{"formula": "Ru(0001), with a quarter layer of O in hcp hollows (2×2)", "case": "recoil ejection of Ru from the surface, kick along the outward normal to the Ru atom, which has 9 Ru-Ru bonds to the surface and lies 1.23 Å below the highest atom, 1.01 nm² cell at 0 K, one trajectory after a recoil of 8.108 eV", "xc": "r2SCAN molecular dynamics", "kinetic energy of the Ru along the normal (at 14.69 fs) [eV]": 7.00, "kinetic energy of the Ru along the normal (at 27.32 fs) [eV]": 6.11, "kinetic energy of the Ru along the normal (at 43.9 fs) [eV]": 4.77, "kinetic energy of the Ru along the normal (at 61.88 fs) [eV]": 3.41, "kinetic energy of the Ru along the normal (at 82.88 fs) [eV]": 2.28, "kinetic energy of the Ru along the normal (at 109.87 fs) [eV]": 1.42}